Computed values

DFT-PBEsol predicts that Sc2IrZn [Fm-3m] has a wavenumber of the lowest-lying optical phonon at the Brillouin zone centre (negative if imaginary) of 95.99 cm^-1.